Q: What does DFT-PBEsol give for Ta2CB [P-3m1]?
A: The room-temperature resistivity is 69.0 uOhm cm.

Task: estimate the DFT-PBEsol result for the magnesium cadmium zinc oxide Mg₃CdZn₂O₆ [P3m1].
Answer: elastic modulus C13 94.92 GPa, elastic modulus C33 170.6 GPa, elastic modulus C44 30.66 GPa, isotropic Poisson ratio (VRH) 0.369, v_L (polycrystal) 6.076 km/s and transverse elastic wave velocity in the polycrystal 2.765 km/s

Q: What does WC give for Al₂GaBSb₄ [R3m]?
A: The near-Fermi-level density of states (DOS, window half-width ≈ 0.2 eV) is 0.034 states/eV per atom.

Q: What does DFT-r2SCAN give for the cesium actinium selenide CsAcSe₂ [P6₃/mmc] ((11-20)-plane biaxial strain: +0.8%)?
A: The frequency of the lowest Γ-point optical mode (negative values denote imaginary frequencies) is 24.43 cm-1, the mean electronic dielectric constant ε_∞ is 4.439 and the long-wavelength index of refraction (isotropic average) is 2.107.

Task: estimate the DFT-r2SCAN result for Cs₃PS₃ [R3m] ([1-100] axis strained by +1.5%, remaining dimensions unchanged).
Answer: frequency of the lowest Γ-point optical mode (negative values denote imaginary frequencies) 38.16 cm-1, mean electronic dielectric constant ε_∞ 3.644 and long-wavelength index of refraction (isotropic average) 1.909

Task: estimate the optB88-vdW result for CaMgTe2 [P4/mmm].
Answer: atomic volume 30.1 Å³ per atom

Task: estimate the DFT (LDA) result for Al₃P₂As [I-4m2] ((001)-plane biaxial strain: +1%).
Answer: atomic volume 21.1 Å³ per atom

Task: estimate the PET-OMat-S (machine-learned potential) result for the strontium magnesium telluride Sr₄MgTe₅ [I4/mmm].
Answer: atomic volume 36.0 Å³ per atom

Q: What does vdW-DF-C09 give for Ti₂SSeTe₂ [P3m1]?
A: The near-Fermi-level density of states (DOS, window half-width ≈ 0.2 eV) is 0.459 states/eV per atom.

Task: estimate the r2SCAN+rVV10 result for LiCo2Ge [Fm-3m].
Answer: near-Fermi-level density of states (DOS, window half-width ≈ 0.2 eV) 0.401 states/eV per atom, mean magnitude of the group velocity on the Fermi surface 5.221 10⁵ m/s, Drude plasma energy ħω_p averaged over directions 5.399 eV and orientation-averaged ρλ product 9.569 10⁻¹⁶ Ω m²

Task: estimate the DFT-r2SCAN result for VRuPtAu [Pmmm] (-1.5% biaxial strain in the (100) plane) (remark: doubtful).
Answer: longest V–neighbour distance in the first coordination sphere 2.781 Å and lattice strain Δd/d_0 of the (100) planes 1.741 %

Q: What does DFT-HSE06 give for the lanthanum oxide La₄O [Pm-3m] (-2.4% biaxial (110) strain at constant perpendicular cell length)?
A: The frequency of the lowest Γ-point optical mode (negative values denote imaginary frequencies) is 68.55 cm-1.

Task: estimate the DFT-r2SCAN result for Al₄BSb₅ [R3m].
Answer: atomic volume 27.3 Å³ per atom

Task: estimate the DFT (LDA) result for AlYO₂S [P4mm].
Answer: atomic volume 14.0 Å³ per atom

Q: What does DFT (LDA) give for the cesium potassium silver antimonide CsK₃Ag₂Sb₂ [Pm] (remark: doubtful: it includes the strain energy of another functional's geometry)?
A: The formation enthalpy is -0.37 eV per atom.

Q: What does WC give for CdZn5S4Te2 [P3m1]?
A: The calculated band gap E_g is 0.21 eV.

Task: estimate the DFT-r2SCAN result for the sodium aluminum gallium telluride Na₂AlGaTe₄ [I-42m] (remark: doubtful).
Answer: mean electronic dielectric constant ε_∞ 7.157 and long-wavelength index of refraction (isotropic average) 2.675

Task: estimate the DFT-r2SCAN result for NiAuCu2 [R3m].
Answer: near-Fermi-level density of states (DOS, window half-width ≈ 0.2 eV) 0.541 states/eV per atom, mean magnitude of the group velocity on the Fermi surface 5.547 10⁵ m/s, DOS spin polarization near E_F -41.59 % and maximum local spin moment 0.580 μB

Q: What does DFT-HSE06 give for the magnesium cadmium zinc telluride Mg₂Cd₂ZnTe₅ [R3m]?
A: The frequency of the lowest Γ-point optical mode (negative values denote imaginary frequencies) is 22.37 cm-1.

Task: estimate the TASK result for Ca₂GeTe₃ [P-3m1] (remark: doubtful).
Answer: direction-averaged hole mass m_h (harmonic mean) 1.518 m0

Q: What does DFT-HSE06 give for AlInPSb [Pmc2₁]?
A: The ρ is 4.502 g/cm3, the average nearest-neighbor distance is 2.495 Å, the unit cell dimension a is 4.269 Å, the length of lattice vector b is 7.338 Å, the c-axis lattice parameter is 6.935 Å and the mean In–neighbor distance (4 nearest neighbors) is 2.699 Å.

Q: What does DFT-PBEsol give for Ti5In3 [Cmmm]?
A: The near-Fermi-level density of states (DOS, window half-width ≈ 0.2 eV) is 1.213 states/eV per atom, the G_Hill is 46.65 GPa, the Hill-averaged Young's modulus is 122.7 GPa, the isotropic Poisson ratio (VRH) is 0.315, the v_L (polycrystal) is 5.071 km/s and the transverse elastic wave velocity in the polycrystal is 2.635 km/s.

Task: estimate the r2SCAN+D3(BJ) result for ZnN₂F₂ [C2/m] (under 0.5 GPa pressure).
Answer: calculated E_g (direct) 5.587 eV

Q: What does DFT-PBEsol give for the silver mercury gallium sulfide AgHg₂GaS₄ [I-42m] ((001)-plane biaxial strain: -1%) (remark: without LO-TO splitting)?
A: The highest-frequency Γ mode without LO–TO splitting is 327 cm-1.